| Formula | Space group | Functional | Remark | Mean electron mass [m_e] |
|---|---|---|---|---|
| rhombohedral Zn3BeS3Se | R3m | r2SCAN+D3(BJ)-ATM | - | 0.21 |
| Cs3NaMoWO8 | P3m1 | r2SCAN | doubtful | 6.67 |
| trigonal Sn2CaTe3 | P-3m1 | PBEsol | - | 0.15 |
| rhombohedral Cd3HgS3Te | R3m | HSE06 | doubtful: the gap is so narrow that the bands may be inverted | 0.07 |
| tetragonal GeBiO2I | I4mm | mBJ | doubtful | 0.39 |
| ScHfTaO6 | P42nm | LDA | doubtful | 1.40 |
| monoclinic InSeF | C2/m | rVV10 | - | 0.20 |
| tetragonal WMgO4 | I41/a | r2SCAN | - | 1.40 |
| monoclinic YNa3P2O8 | C2/m | r2SCAN | - | 0.51 |
| trigonal GaHgRbF6 | P312 | HISS+SOC | - | 0.74 |
| LiInSnTe3Se | P1 | mBJ | - | 0.62 |
| GaIn4P2As3 | I-4m2 | r2SCAN | - | 0.04 |